Simulation summary

## isolated slab with 5 metal-atom layers built from bulk Fm-3m HfO2 in the (111) orientation, F substituted for O at 2 F per O, 2 O replaced per 44 Å² on each face
one-shot HSE06 on r2SCAN+rVV10 orbitals and geometries results
remark: not checked against measurements; the film left that phase as it relaxed, and what it became depends on the search; the bare film was held to its symmetry
substitution energy per O replaced with 2 F, relative to the clean slab, with HF as reactant and H2O as by-product (negative if exothermic): -2.410 eV

## a free-standing (100) film of 6 cation layers cut from α-PbO2-type (Pbcn) GeO2, indexed on a 4.3 × 5.3 × 4.8 Å cell, with 1 H2O taken up on each face per 25 Å² cell
r2SCAN+rVV10 results
remark: not checked against measurements
average nearest-neighbour bond length in cation plane 1 counted inwards from the surface (mean of upper and lower faces): 1.857 angstrom
average nearest-neighbour bond length in cation plane 2 counted inwards from the surface (mean of upper and lower faces): 1.885 angstrom
average nearest-neighbour bond length in cation plane 3 counted inwards from the surface (mean of upper and lower faces): 1.891 angstrom

## zircon (ZrSiO4), complex of nitrogen replacing oxygen and aluminum replacing silicon, spin-1/2 center with charge +3 and roughly C1 symmetry
r2SCAN on HSE06 geometries results
total spin population on the Al atoms: 0.00 electrons
total spin population on the N atoms: 0.69 electrons
total spin population on the O atoms: 0.27 electrons
total spin population on the Si atoms: 0.00 electrons
total spin population on the Zr atoms: 0.03 electrons

## elementary step CH3OH* → CH3O* + H* on EtCp-covered Ir(111) (1.9 EtCp nm⁻²), surface cell area 1.61 nm²
r2SCAN+rVV10//rev-vdW-DF2 results
remark: the same calculation in rev-vdW-DF2 missed its lab check on clean surfaces' barriers; any barrier to entering the layer is left out
E_a,app (from the gas-phase reactant): -0.08 eV